Computed values

According to ωB97X-D3(BJ), the gas-phase protolysis HfH3Cl + H2 → HfH4 + HCl has a Hf-Cl distance (reacting bond in the first reactant) of 2.32 Å, a Hf-Cl Mayer bond order (reacting bond in the first reactant) of 1.15, a Hirshfeld charge on the Hf in the first reactant of 0.72 e, a H-H distance (reacting bond in the second reactant) of 0.76 Å and a H-H Mayer bond order (reacting bond in the second reactant) of 1.00.
According to HSE, an O vacancy near the SiO2 interface on the polar faces of 4H-SiC (model 3) (0.6 Å into the amorphous SiO2 from interface 2, the C face, (000-1), of 4H-SiC against SiO2, at a site bonded to 1 C + 1 Si, Fermi level at the VBM of 4H-SiC, against O2 molecules) (remark: one site in one model; not converged with the cell's size; not checked against measurements) has a formation energy (charge +2) of 3.99 eV and a formation energy (charge 0) of 2.02 eV.
At the r²SCAN level, cleavage on the (10-11) plane of MoP in P-6m2 (structure type: WC) (remark: this method missed its lab check; r2SCAN probably overstates the clean faces' magnetism; leaves out plastic flow and lattice trapping) shows a Griffith mode-I fracture toughness (lowest over the crack front's directions) of 1.27 MPa m^0.5 and a Griffith mode-I fracture toughness (highest over the crack front's directions) of 1.29 MPa m^0.5.
At the r²SCAN on HSE06 geometries level, the tin–calcium complex (Sn_Ga–Ca_Ga) in β-Ga2O3 in C2/m (charge +1, spin 1/2, on the Ga site with 6 O at a mean 2.00 Å and the Ga site with 6 O at a mean 2.00 Å, about C1 symmetry, nucleus: O with 3 Ga at 1.86 to 1.95 Å, 2.76 Å from the atom with the most spin) (remark: in a test radical the isotropic part was over 25% off the all-electron value) shows an isotropic ¹⁷O hyperfine coupling a of -10.2 MHz and an axial ¹⁷O hyperfine coupling b (A∥ = a + 2b) of -10.6 MHz.
According to r²SCAN ΔSCF on r²SCAN+rVV10 geometries, a surface O atom (bonded to 2 La, and to Zr of the adsorbate; 0.3 Å below the adsorbate-free surface's top heavy atom) beside the adsorbed product of the step O-H* + Zr(NMe2)4 → O-Zr(NMe2)3* + HNMe2 on La2O3(0001) (hexagonal, hydroxylated, 10.0 OH/nm²) (coverage = 0.83/nm2) (remark: its lab check passed, but had no case like this; one of several forms of this termination; the surface is metastable, as it has a lower form; the product may have lower forms; a little less sure, as it converged slowly) has a core-level O 1s binding energy (from the vacuum level of the adsorbate-free surface, calibrated to one measured line) of 532.33 eV.
According to rev-vdW-DF2, the reaction SiHCl3* → SiHCl2* + Cl* on Si-terminated PtSi(011) (axes b < a < c) precovered with 3.8 CH2CHCH2 per nm² (1.58 nm² cell) (remark: not checked against measurements) has a reaction energy (each species adsorbed separately) of -0.78 eV.
At the r²SCAN+rVV10 level, the band of the bend of OH bonded to Si (mixed with the antisymmetric Si-N stretch of NH bonded to two Si; Si-O stretch of OH bonded to Si; 9 modes per cell) on (0001) surface of β-Si3N4 bearing 6.0 OH and 6.0 NH per square nanometer (computational cell 1.5 nm² in area) shows a share of the named motion in the band of 63 %.
According to r²SCAN, an In atom (bonded to 6 O; 3.19 Å from the defect) at interstitial H (charge +1; as a hydroxyl; nearest metals Zn at 2.5 Å, Zn at 2.5 Å, Zn at 2.6 Å, In at 2.7 Å and In at 3.2 Å) in amorphous InGaZnO_x (In/Ga/Zn molar ratio 2/1/3) (remark: such values missed their lab check, which had only other elements; a learned potential made the glass; includes a lasting rearrangement of the glass) has a quadrupole coupling C_Q of ¹¹⁵In of 264 MHz and a field-gradient asymmetry η of 0.75.
According to CCSD(T)//ωB97X-D3(BJ), gaseous PMe2(OSiMe3) (name: dimethyl(trimethylsiloxy)phosphine) (remark: not checked against measurements) has a vertical ionization energy of 8.41 eV and an adiabatic ionization energy of 7.50 eV.
According to r²SCAN, a free-standing 0.63 nm thick (10-11) film of Re in P63/mmc (6 atomic layers, both faces Re-terminated and cut 0.35 Å above the next layer) (remark: not checked against measurements) has an excess energy over the bulk crystal (0 K) of 1.037 eV/atom and an excess energy per nominal surface area (0 K) of 3.57 J/m².
According to HSE06 at r²SCAN's lattice, the nitrogen–magnesium complex (N_O–Mg_In) in cubic In2O3 (charge +1, C1 symmetry, local vibrational mode: the 2nd highest of 2, in a phonon gap) (remark: its lab check passed, but had no case like this; may lie within the host's longitudinal optical band) has a harmonic wavenumber of 270 cm-1.
According to LAK on r²SCAN geometries, a Zn atom (with a share of the trapped electrons; neighbours O at 2.00, 2.08 and 2.24 Å; nearest metal Zn at 2.42 Å; 2.84 Å from the defect) at an O vacancy holding one H (charge -1; as H on metal; the missing O was bonded to 1 Ga and 2 Zn; nearest metals Ga at 1.7 Å, Zn at 2.0 Å, Zn at 2.3 Å, Zn at 2.8 Å and Ga at 3.6 Å) in amorphous Ga-Zn oxide (Ga:Zn = 1:1) (remark: such values missed their lab check; a learned potential made the glass; it may ionize in a larger cell; metals trap two of the electrons) has a quadrupole coupling C_Q of ⁶⁷Zn of -14.4 MHz and a field-gradient asymmetry η of 0.32.